DFT results

## Sr2MnCoO6 [P4/mmm]
PET-OMat-S (machine-learned potential) results
lowest optical phonon at the zone centre (negative if imaginary): 107.8 cm⁻¹

## TiTaRu2 [#225]
DFT-PBE results
lowest optical phonon at the zone centre (negative if imaginary): 160.1 cm⁻¹

## PtCu2 [#164], +1% (0001) biaxial strain
DFT-PBE results
lowest optical phonon at the zone centre (negative if imaginary): 78.98 cm⁻¹

## BiGaPAs [#156]
PET-OMat-S (machine-learned potential) results
lowest optical phonon at the zone centre (negative if imaginary): 31.23 cm⁻¹

## Y2RhZn [#123], -3% (001) biaxial strain
MACE-MPA-0 (machine-learned potential) results
lowest optical phonon at the zone centre (negative if imaginary): 85.93 cm⁻¹

## fluorite-type nickel disilicide, +1.2% (001) biaxial strain
DFT-PBE results
lowest optical phonon at the zone centre (negative if imaginary): 290.6 cm⁻¹

## tetragonal rutile stannic oxide, +1.5% strain along the [001] axis, no transverse cell relaxation
CHGNet 0.3.0+D3(BJ) (machine-learned potential) results
lowest optical phonon at the zone centre (negative if imaginary): 93.82 cm⁻¹

## ordered CuIn0.5Ga0.5O2 [#164], -2.4% (0001) biaxial strain
DFT-PBE results
lowest optical phonon at the zone centre (negative if imaginary): 42.92 cm⁻¹

## germanium carbide (GeC) [#58], at the lattice parameters of SiC
SevenNet-l3i5 (machine-learned potential) results
lowest optical phonon at the zone centre (negative if imaginary): 84.91 cm⁻¹

## antifluorite lithium telluride
vdW-DF-C09 results
lowest optical phonon at the zone centre (negative if imaginary): 258.3 cm⁻¹

## ZrS2, sheet, +4.8% uniaxial strain in its plane, at right angles to a shortest lattice vector, other dimensions held
GFN1-xTB (tight binding) results
lowest optical phonon at the zone centre (negative if imaginary): 124.5 cm⁻¹

## TiSnS4 [Imma]
PET-MAD-S 1.6 (machine-learned potential) results
lowest optical phonon at the zone centre (negative if imaginary): 57.58 cm⁻¹

## cubic perovskite strontium titanium oxide, +1.5% uniaxial deformation along [111]
DFT (LDA) results
remark: doubtful
lowest optical phonon at the zone centre (negative if imaginary): -84.73 cm⁻¹

## ordered Ge0.75Si0.25 [#10]
DFT-r2SCAN results
lowest optical phonon at the zone centre (negative if imaginary): 65.87 cm⁻¹

## ZrSe2 [P-3m1], +2% uniaxial strain along [1-100], other dimensions held
GFN1-xTB (tight binding) results
remark: doubtful: it relaxed to a cell whose proportions differ from the given one's by over 8%
lowest optical phonon at the zone centre (negative if imaginary): 115.8 cm⁻¹

## ordered MgSe0.75Te0.25 [#156], +0.8% uniaxial deformation along [1-100]
DFT-PBEsol results
lowest optical phonon at the zone centre (negative if imaginary): 33.14 cm⁻¹
mean electronic relative permittivity: 5.015
long-wavelength refractive index (mean over directions): 2.240